Computed values

- low-density amorphous InGaZnO$_{4}$ (5.24 g/cm³), O atom (bonded to 2 In and 2 Zn; 3.73 Å from the defect) at interstitial H (charge -1; as a hydroxyl; nearest metals In at 2.6 Å, In at 2.6 Å, Ga at 2.7 Å, Ga at 2.8 Å and In at 2.8 Å): r2SCAN (remark: such values missed their lab check; a learned potential made the glass; metals trap two of the electrons, and in HSE06 such forms are almost never as stable as charge +1; the sign means little, as η is near 1) quadrupole coupling C_Q of ¹⁷O 3.28 MHz, field-gradient asymmetry η 0.92